Within TASK, interstitial oxygen near the interface between amorphous HfO2 and the underlying amorphous InGaZn4O7 (0.3 Å deep into amorphous HfO2 (interface 2), Q = +2 bonded to 1 O, Q = -2 bonded to 1 Hf + 1 In + 1 Zn) (remark: one site in one model; a metastable level in HSE06; includes a wider rearrangement of the stack; the defect moves or rebonds away from this site; not converged with the cell's size; the same calculation in HSE06 missed its lab check) is found to have a trap energy ET − EV for the 0/-1 transition, with respect to the a-InGaZn4O7 valence band of 1.21 eV.